{"compound": "gas-phase reaction MoOF4 + SiCl(OSiH3)3 → MoOClF3 + SiF(OSiH3)3", "system": "second reactant: a molecular model of a chloride; surface modeled: silica", "method": "PBE0-D3(BJ)//ωB97X-D3(BJ)", "remark": "not checked against measurements", "ΔH_rxn at 298 K [kJ mol⁻¹]": -32.1}
{"compound": "ruthenium metal", "space_group": "P63/mmc, No. 194", "system": "freestanding 1.07-nm-thick (0001)-oriented thin film, 5 atomic layers thick, top surface covered by an ordered chlorine overlayer at 7.9 atoms nm⁻²", "method": "PBEsol on rescaled r2SCAN geometries", "remark": "this method missed its lab check on elements' work functions", "electron work function W, mean of the top and bottom sides [eV]": 5.02}